Relaxed structures from a DFT study of B on Si's site at the Si core of the Frank partial of vacancy type in SiC (P63mc)

They can include metastable forms and reference structures, such as a clean host or a free molecule. Learned potentials proposed many of the starting structures, and made any amorphous part.

The defect in the dipole's cell (BC360Si359, charge +1), relaxed in r2SCAN:
720
Lattice="15.9459 -19.0004 0.0069 16.0182 19.0004 0.1043 0 0 12.3107" pbc="T T T"
Si 19.474 -8.435 0.046
C 14.196 -6.49 0.047
C 21.253 -8.995 0.051
Si 24.798 -8.041 0.065
C 19.482 -6.545 0.064
Si 15.981 -5.932 0.061
Si 21.237 -5.867 0.07
C 16.032 -4.06 0.091
C 21.254 -3.996 0.085
C 10.71 -3.709 0.062
Si 17.794 -3.441 0.093
Si 12.549 -3.338 0.093
Si 22.993 -3.312 0.083
C 17.875 -1.564 0.121
C 23.15 -1.406 0.097
Si 16.132 -0.937 0.137
Si 21.345 -0.945 0.103
C 21.199 0.896 0.12
Si 19.462 1.559 0.136
C 8.99 2.863 0.116
C 14.295 3.41 0.147
C 19.486 3.425 0.116
Si 10.734 3.745 0.146
Si 21.238 4.012 0.13
Si 16.029 4.059 0.133
C 10.689 5.604 0.11
Si 7.118 5.745 0.065
C 16.012 5.931 0.11
C 21.276 5.854 0.09
Si 12.457 6.375 0.111
Si 17.769 6.576 0.103
C 7.127 7.654 0.064
C 12.468 8.254 0.093
C 17.769 8.465 0.086
Si 10.659 8.681 0.085
Si 15.99 9.081 0.087
C 10.662 10.564 0.069
C 12.694 -1.512 0.169
Si 10.981 -0.871 0.223
C 16.129 0.93 0.165
Si 14.388 1.55 0.189
C 11.046 0.917 0.281
Si 24.431 1.311 0.286
Si 9.224 1.022 0.392
Si 6.355 0.231 1.224
C 7.998 -3.319 1.407
Si 4.456 -2.305 1.425
C 4.49 -0.357 1.353
Si 0.789 0.326 1.442
C 16.782 -16.752 1.483
C 18.618 -14.2 1.525
C 13.234 -14.037 1.516
Si 15.034 -13.486 1.525
Si 20.407 -13.518 1.549
C 15.041 -11.569 1.548
C 9.73 -11.108 1.527
Si 13.284 -10.827 1.543
C 7.944 -8.391 1.506
Si 11.513 -8.151 1.542
C 6.164 -5.675 1.481
Si 7.97 -5.225 1.465
C 2.626 -2.901 1.456
Si 22.221 1.524 1.539
C 6.349 2.285 1.48
Si 2.666 2.878 1.477
C 20.402 -11.588 1.574
Si 18.609 -10.996 1.563
C 18.599 -9.095 1.579
C 13.264 -8.935 1.558
C 23.925 -8.746 1.603
Si 16.831 -8.457 1.575
Si 22.119 -8.306 1.595
C 16.846 -6.567 1.597
C 22.12 -6.435 1.606
C 11.519 -6.268 1.556
Si 18.611 -5.938 1.605
Si 13.339 -5.834 1.587
Si 23.869 -5.711 1.606
C 18.65 -4.061 1.627
C 13.398 -3.984 1.628
C 23.852 -3.89 1.609
Si 15.182 -3.42 1.635
Si 20.4 -3.405 1.63
Si 9.817 -3.013 1.604
Si 25.5 -2.968 1.607
C 29.107 -2.929 1.589
C 30.888 -0.304 1.566
Si 27.218 0.531 1.611
C 27.384 2.522 1.6
Si 29.199 3.031 1.603
Si 8.038 3.306 1.629
C 22.095 3.363 1.633
Si 23.895 3.765 1.634
C 8.03 5.217 1.616
C 23.939 5.62 1.636
C 18.644 5.931 1.642
Si 25.753 5.995 1.621
Si 9.777 6.096 1.641
Si 15.124 6.538 1.647
Si 20.417 6.509 1.638
C 9.797 7.981 1.626
Si 7.982 8.374 1.605
C 15.123 8.424 1.629
C 20.42 8.388 1.621
Si 23.996 8.72 1.619
Si 13.328 8.942 1.628
Si 18.656 9.079 1.622
C 13.319 10.843 1.612
C 18.642 10.976 1.608
Si 11.51 11.299 1.607
Si 22.202 11.415 1.605
Si 16.857 11.635 1.608
C 11.494 13.217 1.598
C 16.84 13.557 1.593
Si 13.216 14.088 1.594
Si 18.638 14.175 1.584
Si 14.97 16.756 1.575
C 15.28 -1.555 1.675
C 20.499 -1.538 1.653
Si 24.252 -1.072 1.651
Si 13.55 -0.917 1.706
Si 18.738 -0.945 1.662
C 25.305 0.511 1.739
C 13.572 0.925 1.738
C 18.723 0.925 1.7
Si 16.967 1.564 1.701
C 11.681 3.32 1.696
C 16.901 3.438 1.672
Si 13.41 3.99 1.683
Si 18.642 4.06 1.665
C 13.373 5.841 1.653
C 9.951 -1.181 1.791
Si 11.83 1.505 1.795
C 8.765 -0.071 2.04
C 7.283 -0.561 2.608
Si 7.18 -2.511 2.901
Si 3.565 0.306 2.927
C 14.051 -16.689 3.031
Si 15.88 -16.095 3.031
Si 8.847 -7.851 3.045
C 8.832 -5.952 3.022
Si 5.312 -4.947 3.013
C 5.345 -3.003 2.974
C 1.715 -0.323 2.971
C 3.586 2.238 3.007
Si 5.405 2.908 3.029
C 15.916 -14.171 3.057
Si 17.716 -13.554 3.068
Si 12.377 -13.313 3.059
C 17.718 -11.635 3.095
C 12.374 -11.397 3.077
Si 15.944 -10.968 3.09
Si 21.265 -10.885 3.121
Si 10.635 -10.573 3.068
C 15.936 -9.073 3.108
C 21.253 -8.995 3.128
C 10.599 -8.683 3.075
Si 14.179 -8.368 3.101
Si 19.475 -8.434 3.124
Si 24.799 -8.041 3.144
C 14.197 -6.489 3.124
C 19.484 -6.545 3.141
C 24.802 -6.169 3.144
Si 15.983 -5.931 3.138
Si 21.239 -5.866 3.146
Si 10.66 -5.573 3.094
Si 26.523 -5.266 3.145
C 10.709 -3.71 3.139
Si 23.004 -3.321 3.149
C 26.499 -3.332 3.142
Si 28.17 -2.334 3.133
C 23.175 -1.435 3.147
C 28.111 -0.268 3.119
Si 29.982 0.357 3.119
B 24.977 1.309 3.122
C 24.671 2.88 3.145
Si 26.557 3.29 3.147
C 5.383 4.871 3.081
Si 7.118 5.746 3.143
C 7.127 7.654 3.142
C 10.664 10.564 3.147
C 21.304 10.846 3.146
C 15.974 10.983 3.15
Si 14.174 11.554 3.148
Si 19.538 11.588 3.144
C 14.146 13.496 3.136
C 19.527 13.508 3.127
Si 15.927 14.19 3.13
C 15.901 16.12 3.115
Si 17.726 16.752 3.098
C 16.033 -4.059 3.168
C 21.261 -3.997 3.16
Si 17.796 -3.439 3.17
Si 12.548 -3.338 3.17
C 17.879 -1.564 3.196
C 12.692 -1.513 3.246
Si 16.136 -0.939 3.212
Si 21.403 -0.911 3.181
C 16.138 0.927 3.236
C 21.457 0.932 3.206
Si 19.633 1.557 3.215
C 8.989 2.863 3.193
C 14.298 3.409 3.224
C 19.511 3.42 3.196
Si 10.733 3.745 3.223
Si 21.265 3.98 3.192
Si 16.034 4.058 3.209
C 26.581 5.214 3.157
C 10.689 5.604 3.188
C 21.284 5.842 3.172
C 16.012 5.93 3.187
Si 23.081 6.324 3.16
Si 12.457 6.375 3.188
Si 17.77 6.574 3.179
C 23.079 8.198 3.157
C 12.469 8.254 3.17
C 17.769 8.464 3.163
Si 10.66 8.681 3.163
Si 21.324 8.957 3.157
Si 15.991 9.08 3.164
Si 10.98 -0.872 3.3
Si 14.395 1.55 3.262
C 11.044 0.917 3.358
Si 9.223 1.022 3.469
Si 6.354 0.231 4.303
C 4.489 -0.357 4.432
Si 7.97 -5.225 4.543
C 7.998 -3.319 4.485
C 2.625 -2.9 4.535
Si 4.455 -2.305 4.503
Si 0.793 0.325 4.526
C 25.321 0.514 4.489
C 16.786 -16.751 4.563
C 18.619 -14.199 4.603
C 13.237 -14.036 4.594
Si 15.036 -13.485 4.599
Si 20.408 -13.518 4.627
C 15.042 -11.568 4.623
C 9.729 -11.107 4.604
Si 18.609 -10.996 4.64
Si 13.285 -10.826 4.618
C 13.265 -8.934 4.632
C 7.945 -8.389 4.584
Si 11.513 -8.149 4.619
C 11.519 -6.268 4.633
C 6.164 -5.675 4.558
Si 24.263 -1.068 4.63
Si 27.236 0.53 4.638
C 6.349 2.285 4.558
Si 2.667 2.879 4.556
C 20.402 -11.588 4.652
C 18.599 -9.095 4.657
C 23.926 -8.747 4.681
Si 16.831 -8.456 4.653
Si 22.12 -8.305 4.672
C 16.847 -6.566 4.674
C 22.121 -6.435 4.683
Si 18.613 -5.936 4.682
Si 13.339 -5.834 4.664
Si 23.87 -5.71 4.684
C 18.654 -4.059 4.702
C 13.399 -3.984 4.704
C 23.856 -3.888 4.686
Si 15.182 -3.42 4.71
Si 20.405 -3.398 4.699
Si 9.817 -3.013 4.682
Si 25.505 -2.967 4.682
C 29.113 -2.933 4.674
C 15.279 -1.555 4.748
C 20.512 -1.528 4.715
Si 18.749 -0.937 4.728
C 30.903 -0.304 4.655
C 18.751 0.93 4.743
C 27.389 2.523 4.683
Si 29.204 3.032 4.681
Si 8.038 3.306 4.707
C 16.906 3.438 4.745
C 22.101 3.352 4.742
Si 23.896 3.754 4.68
Si 18.648 4.055 4.734
C 8.029 5.217 4.694
C 23.94 5.614 4.677
C 13.373 5.841 4.73
C 18.645 5.93 4.717
Si 25.753 5.995 4.699
Si 9.777 6.096 4.719
Si 15.124 6.538 4.722
Si 20.418 6.508 4.707
C 9.798 7.981 4.704
Si 7.982 8.373 4.683
C 15.124 8.424 4.706
C 20.419 8.389 4.696
Si 23.996 8.723 4.694
Si 13.329 8.942 4.706
Si 18.656 9.079 4.698
C 13.319 10.843 4.69
C 18.642 10.977 4.685
Si 11.51 11.299 4.685
Si 22.202 11.416 4.683
Si 16.857 11.635 4.685
C 11.496 13.216 4.678
C 16.839 13.558 4.672
Si 13.218 14.088 4.675
Si 18.637 14.175 4.662
Si 14.975 16.756 4.657
Si 13.55 -0.918 4.781
C 13.572 0.924 4.809
Si 16.988 1.563 4.756
C 11.681 3.32 4.772
Si 13.41 3.99 4.758
C 9.95 -1.181 4.869
Si 11.83 1.505 4.87
Si 22.228 1.51 4.888
C 8.764 -0.071 5.117
C 7.282 -0.561 5.686
Si 7.18 -2.511 5.979
Si 3.565 0.306 6.007
Si 24.499 1.288 5.985
C 14.046 -16.69 6.111
Si 15.878 -16.096 6.109
C 15.914 -14.171 6.135
Si 17.715 -13.555 6.145
Si 12.387 -13.294 6.136
Si 10.638 -10.57 6.144
Si 8.847 -7.85 6.123
C 8.832 -5.952 6.1
Si 5.312 -4.947 6.09
C 5.345 -3.003 6.052
C 1.715 -0.324 6.054
C 3.586 2.238 6.086
Si 5.405 2.908 6.107
C 17.717 -11.636 6.172
C 12.385 -11.383 6.155
Si 15.943 -10.968 6.167
Si 21.265 -10.885 6.199
C 15.936 -9.073 6.185
C 21.253 -8.996 6.206
C 10.599 -8.68 6.152
Si 14.178 -8.368 6.178
Si 19.474 -8.434 6.201
Si 24.799 -8.042 6.222
C 14.196 -6.49 6.2
C 19.483 -6.544 6.218
C 24.801 -6.17 6.223
Si 15.982 -5.931 6.215
Si 21.238 -5.864 6.221
Si 10.661 -5.573 6.172
Si 26.521 -5.267 6.223
C 16.033 -4.059 6.244
C 21.259 -3.993 6.233
C 10.709 -3.709 6.217
Si 17.796 -3.439 6.242
Si 12.549 -3.338 6.247
Si 23 -3.309 6.216
C 26.493 -3.333 6.222
Si 28.16 -2.335 6.21
C 23.175 -1.403 6.201
C 28.069 -0.269 6.19
Si 29.966 0.358 6.193
C 24.714 3.102 6.22
Si 26.557 3.332 6.223
C 5.383 4.871 6.159
C 26.608 5.25 6.233
Si 7.118 5.746 6.221
C 21.278 5.851 6.248
Si 23.079 6.322 6.222
C 7.127 7.654 6.22
C 23.079 8.197 6.228
C 12.469 8.254 6.248
C 17.769 8.464 6.239
Si 10.66 8.681 6.241
Si 21.324 8.956 6.231
Si 15.991 9.081 6.241
C 10.663 10.564 6.225
C 21.304 10.845 6.223
C 15.974 10.983 6.227
Si 14.173 11.554 6.227
Si 19.538 11.588 6.221
C 14.145 13.496 6.216
C 19.527 13.508 6.204
Si 15.927 14.19 6.21
C 15.9 16.12 6.198
Si 17.726 16.752 6.179
C 17.879 -1.563 6.262
C 12.692 -1.512 6.322
Si 16.136 -0.937 6.282
Si 21.37 -0.913 6.267
C 16.138 0.93 6.295
Si 14.394 1.55 6.331
Si 19.547 1.554 6.308
C 8.989 2.863 6.271
C 14.297 3.409 6.298
C 19.494 3.423 6.279
Si 10.733 3.745 6.3
Si 21.248 3.995 6.265
Si 16.032 4.058 6.281
C 10.689 5.604 6.265
C 16.012 5.93 6.262
Si 12.457 6.375 6.265
Si 17.77 6.574 6.252
Si 10.981 -0.872 6.377
C 11.044 0.917 6.433
C 21.276 0.917 6.366
Si 9.223 1.022 6.545
Si 6.354 0.231 7.381
C 4.491 -0.357 7.51
C 16.78 -16.752 7.642
C 6.164 -5.675 7.636
Si 7.97 -5.225 7.621
C 7.999 -3.319 7.563
C 2.626 -2.901 7.613
Si 4.456 -2.305 7.581
Si 0.784 0.326 7.606
C 25.252 0.462 7.607
C 6.349 2.285 7.636
Si 2.665 2.878 7.634
C 18.617 -14.2 7.681
C 13.233 -14.037 7.671
Si 15.033 -13.487 7.678
Si 20.407 -13.518 7.705
C 15.042 -11.57 7.702
C 20.401 -11.588 7.73
C 9.732 -11.099 7.681
Si 18.608 -10.996 7.718
Si 13.287 -10.822 7.697
C 18.598 -9.096 7.734
C 13.265 -8.931 7.712
Si 16.83 -8.458 7.73
C 7.944 -8.391 7.661
Si 22.118 -8.306 7.749
Si 11.513 -8.149 7.697
C 11.519 -6.267 7.712
Si 13.339 -5.834 7.742
Si 24.225 -1.106 7.732
C 30.875 -0.304 7.737
Si 27.173 0.535 7.701
C 16.84 13.557 7.75
Si 18.638 14.175 7.74
Si 14.965 16.756 7.737
C 23.925 -8.746 7.759
C 16.844 -6.568 7.752
C 22.117 -6.436 7.759
Si 18.609 -5.939 7.759
Si 23.864 -5.711 7.759
C 18.646 -4.064 7.778
C 13.399 -3.984 7.782
C 23.841 -3.888 7.76
Si 15.182 -3.42 7.787
Si 20.395 -3.412 7.775
Si 9.818 -3.012 7.759
Si 25.494 -2.977 7.762
C 29.102 -2.927 7.755
C 15.28 -1.554 7.823
C 20.486 -1.55 7.793
Si 18.725 -0.946 7.805
C 18.676 0.922 7.826
Si 16.94 1.564 7.838
C 27.366 2.522 7.753
Si 29.189 3.029 7.755
Si 8.039 3.306 7.785
C 11.68 3.32 7.849
C 16.892 3.44 7.824
C 22.09 3.37 7.808
Si 23.882 3.814 7.75
Si 13.409 3.99 7.834
Si 18.632 4.064 7.806
C 8.03 5.217 7.771
C 23.934 5.652 7.76
C 13.373 5.841 7.807
C 18.641 5.935 7.795
Si 25.757 6.007 7.771
Si 9.777 6.096 7.797
Si 15.124 6.538 7.799
Si 20.414 6.515 7.782
C 9.797 7.981 7.782
Si 7.982 8.373 7.761
C 15.124 8.424 7.783
C 20.419 8.392 7.774
Si 23.995 8.72 7.771
Si 13.328 8.942 7.783
Si 18.655 9.081 7.775
C 13.318 10.843 7.768
C 18.641 10.977 7.763
Si 11.509 11.299 7.763
Si 22.202 11.416 7.76
Si 16.857 11.635 7.763
C 11.493 13.217 7.757
Si 13.214 14.089 7.754
C 9.952 -1.181 7.947
Si 13.551 -0.917 7.856
C 13.571 0.926 7.882
Si 11.829 1.506 7.945
Si 22.163 1.527 7.931
C 8.766 -0.071 8.195
C 7.284 -0.561 8.764
C 5.346 -3.003 9.129
Si 7.181 -2.511 9.057
C 1.712 -0.325 9.13
Si 3.564 0.306 9.084
Si 24.416 1.297 9.059
C 14.031 -16.69 9.189
Si 15.872 -16.097 9.186
C 15.911 -14.173 9.213
Si 17.713 -13.556 9.223
Si 12.381 -13.297 9.213
C 12.382 -11.386 9.233
Si 15.943 -10.97 9.246
Si 10.636 -10.571 9.224
C 10.599 -8.681 9.231
Si 8.846 -7.852 9.201
C 8.832 -5.953 9.178
Si 5.313 -4.947 9.168
C 3.585 2.237 9.163
Si 5.405 2.908 9.184
C 5.383 4.871 9.236
C 17.717 -11.637 9.25
Si 21.265 -10.885 9.277
C 15.935 -9.075 9.263
C 21.252 -8.995 9.284
Si 14.178 -8.367 9.257
Si 19.473 -8.436 9.279
Si 24.796 -8.039 9.3
C 14.195 -6.489 9.279
C 19.48 -6.547 9.296
C 24.796 -6.165 9.301
Si 15.981 -5.932 9.293
Si 21.234 -5.87 9.3
Si 10.661 -5.573 9.25
Si 26.516 -5.268 9.302
C 16.03 -4.06 9.322
C 21.249 -4.003 9.313
C 10.71 -3.709 9.295
Si 17.792 -3.443 9.322
Si 12.55 -3.337 9.325
Si 22.985 -3.321 9.297
C 26.481 -3.337 9.302
Si 28.137 -2.335 9.291
C 17.87 -1.566 9.345
C 23.134 -1.423 9.287
Si 21.337 -0.95 9.337
C 27.981 -0.26 9.281
Si 29.939 0.364 9.279
C 8.99 2.863 9.349
C 24.688 3.099 9.275
Si 26.537 3.328 9.288
Si 21.235 4.013 9.316
C 26.598 5.245 9.309
C 10.69 5.604 9.343
Si 7.118 5.745 9.298
C 16.01 5.932 9.341
C 21.275 5.857 9.329
Si 23.079 6.327 9.31
Si 12.457 6.375 9.343
Si 17.767 6.577 9.332
C 7.127 7.654 9.297
C 23.078 8.198 9.312
C 12.468 8.254 9.326
C 17.769 8.466 9.318
Si 10.659 8.682 9.318
Si 21.323 8.958 9.312
Si 15.99 9.081 9.319
C 10.661 10.565 9.302
C 21.304 10.846 9.301
C 15.973 10.983 9.305
Si 14.173 11.554 9.304
Si 19.538 11.588 9.299
C 14.145 13.496 9.293
C 19.528 13.507 9.282
Si 15.927 14.189 9.287
C 15.898 16.119 9.274
Si 17.724 16.751 9.256
C 12.695 -1.511 9.401
Si 16.127 -0.937 9.363
C 16.112 0.93 9.381
C 21.204 0.895 9.384
Si 14.379 1.55 9.412
Si 19.456 1.561 9.364
C 14.291 3.41 9.378
C 19.484 3.427 9.352
Si 10.734 3.744 9.378
Si 16.025 4.061 9.361
Si 10.983 -0.871 9.455
C 11.048 0.917 9.512
Si 9.226 1.022 9.624
Si 6.355 0.231 10.457
C 7.999 -3.319 10.64
C 4.491 -0.357 10.586
C 16.779 -16.753 10.717
C 13.227 -14.041 10.749
C 7.944 -8.392 10.741
C 6.165 -5.676 10.714
Si 7.97 -5.225 10.698
C 2.626 -2.901 10.689
Si 4.456 -2.306 10.658
Si 0.783 0.325 10.679
C 6.349 2.285 10.713
Si 2.664 2.878 10.711
C 18.617 -14.201 10.758
Si 15.03 -13.489 10.756
Si 20.407 -13.518 10.782
C 15.04 -11.572 10.78
C 20.401 -11.588 10.807
C 9.726 -11.108 10.759
Si 18.608 -10.997 10.796
Si 13.286 -10.823 10.774
C 18.598 -9.096 10.812
C 13.265 -8.932 10.789
C 23.924 -8.747 10.836
Si 16.829 -8.458 10.808
Si 22.119 -8.305 10.828
Si 11.513 -8.149 10.775
C 16.843 -6.569 10.83
C 22.118 -6.434 10.839
C 11.519 -6.267 10.79
Si 18.608 -5.941 10.838
Si 13.339 -5.834 10.82
Si 23.864 -5.704 10.84
C 23.838 -3.876 10.844
Si 9.818 -3.012 10.837
Si 25.489 -2.956 10.839
C 29.099 -2.928 10.827
Si 24.161 -1.103 10.84
C 30.873 -0.305 10.806
C 24.942 0.569 10.825
Si 27.112 0.58 10.82
C 27.339 2.527 10.834
Si 29.182 3.026 10.834
Si 23.897 3.765 10.845
C 8.03 5.217 10.849
C 23.925 5.616 10.848
Si 7.982 8.373 10.838
C 13.318 10.842 10.845
C 18.641 10.977 10.841
Si 11.509 11.299 10.84
Si 22.202 11.415 10.839
Si 16.857 11.635 10.841
C 11.493 13.216 10.833
C 16.84 13.557 10.827
Si 13.213 14.088 10.829
Si 18.638 14.174 10.818
Si 14.963 16.754 10.811
C 18.643 -4.066 10.859
C 13.399 -3.984 10.86
Si 15.182 -3.419 10.867
Si 20.392 -3.418 10.857
C 15.281 -1.553 10.906
C 20.479 -1.555 10.876
Si 13.551 -0.916 10.938
Si 18.716 -0.946 10.888
C 18.652 0.926 10.907
Si 16.923 1.564 10.919
Si 21.783 1.597 10.906
Si 8.039 3.306 10.862
C 11.68 3.32 10.929
C 22.08 3.35 10.878
C 16.889 3.441 10.902
Si 13.409 3.99 10.915
Si 18.627 4.069 10.89
C 13.373 5.841 10.886
C 18.64 5.937 10.874
Si 25.751 5.995 10.853
Si 9.777 6.096 10.874
Si 15.124 6.538 10.879
Si 20.411 6.518 10.865
C 9.797 7.981 10.859
C 15.124 8.424 10.862
C 20.418 8.393 10.853
Si 23.994 8.719 10.852
Si 13.328 8.942 10.861
Si 18.654 9.081 10.854
C 9.953 -1.181 11.024
C 13.571 0.926 10.969
Si 11.829 1.506 11.027
C 8.767 -0.071 11.273
C 7.284 -0.561 11.841
Si 7.181 -2.511 12.134
Si 5.313 -4.947 12.246
C 5.345 -3.003 12.207
C 1.714 -0.324 12.203
Si 3.565 0.306 12.159
C 3.586 2.237 12.239
C 14.036 -16.69 12.262
Si 15.874 -16.097 12.262
C 15.911 -14.173 12.29
Si 17.713 -13.556 12.301
Si 12.384 -13.296 12.292
C 17.716 -11.637 12.328
C 12.383 -11.386 12.309
Si 15.942 -10.97 12.323
Si 10.636 -10.574 12.301
C 15.935 -9.075 12.341
C 10.599 -8.683 12.308
Si 14.178 -8.369 12.335
Si 8.846 -7.852 12.278
C 8.832 -5.953 12.255
Si 10.661 -5.573 12.328
C 27.999 -0.263 12.346
Si 29.949 0.364 12.345
Si 5.405 2.908 12.262
C 5.383 4.871 12.314
C 15.899 16.119 12.347
Si 17.725 16.751 12.331
Si 21.265 -10.885 12.354
C 24.799 -6.168 12.375
Si 26.517 -5.267 12.377
C 26.484 -3.334 12.374
Si 28.143 -2.337 12.364
C 24.704 3.109 12.396
Si 26.546 3.332 12.386
C 26.603 5.247 12.391
Si 23.083 6.312 12.398
C 23.081 8.189 12.392
Si 21.324 8.954 12.391
C 21.305 10.843 12.379
C 15.974 10.983 12.383
Si 14.173 11.553 12.381
Si 19.539 11.587 12.377
C 14.145 13.496 12.368
C 19.528 13.507 12.36
Si 15.927 14.189 12.363
